compound, space group, system, theory, remark, result
orthorhombic nickel iron antimonide Ni6FeSb, "Cmmm, No. 65", -, LDA, -, density of states within about 0.2 eV of the Fermi level 0.976 states/eV per atom; spin polarisation near the Fermi level -28.78 %; largest spin moment on one atom 2.706 μB
NaLiS, P42/mmc, -, r2SCAN, doubtful, hole mass (harmonic mean over directions) 0.980 m_e
cubic molybdenum silicide MoSi, "Pm-3m, No. 221", -, LDA, -, density of states within about 0.2 eV of the Fermi level 1.144 states/eV per atom; mean Fermi velocity 4.460 10⁵ m/s
cubic ordered Na2Se0.75S0.25, "Pm-3m, No. 221", -, PET-MAD-S 1.6+D3(BJ) (machine-learned potential), -, transverse speed of sound in a polycrystal 2.576 km/s; elastic Debye temperature 293.2 K
trigonal Hf2 S1 Se5 Zr1, "P3m1, No. 156", at p = 1 GPa, r2SCAN+rVV10, -, change in volume -2.930 %
monoclinic ordered Ta0.5Nb0.5As0.5P1.5, "Cm, No. 8", -, HSE06, -, volume 16.3 Å³ per atom
rhombohedral ordered Mg0.4Hg0.2Zn0.4Se, "R3m, No. 160", -, RS-DDH, -, calculated band gap 1.68 eV
Cu6SnWSe4S4, Imm2, +1.6% biaxial strain in the (010) plane, HSE06, -, longest distance from W to its first shell of neighbours 2.865 Å; strain normal to the (010) plane -1.309 %